First-principles data

MACE-MPA-0 (machine-learned potential) predicts that La substituting for Zr (site 1 of 4) in Zr5Te6 (P-3m1) (1 in 15) has a substitution energy of -0.64 eV.
PET-OMat-S (machine-learned potential) gives Ti-site Sb (Sb_Ti) in Li₂Ag₂TiS₄ (I4̄2m) (substitution level 1/4) a substitution energy of 5.44 eV.
r2SCAN+D3(BJ)-ATM gives S-site P (P_S) (site 2 of 2) in ZnIn₂S₂Se₂ (P1) (substitution level 1/10) (remark: doubtful: it includes the strain energy of another functional's geometry) a substitution energy of 2.20 eV.
PBEsol+D3(BJ) predicts that Al-site Si (Si_Al) (site 2 of 2) in Ga₂Al₃P₅ (C2) (substitution level 1/9) (remark: doubtful: it includes the strain energy of another functional's geometry) has a substitution energy of 1.44 eV.